Calculated properties

When HCOOH on clean Ta(110) (adsorbed as the whole molecule, 0.81 per square nanometre) is calculated with r2SCAN+rVV10, the min. d(O–Ta), adsorbate O to surface Ta is 2.13 Å, the min. d(C–Ta), adsorbate C to surface Ta is 2.23 Å, the maximum change in C–O bond length upon adsorption is 0.216 Å, the maximum change in C–H bond length upon adsorption is -0.007 Å and the maximum change in O–H bond length upon adsorption is -0.001 Å.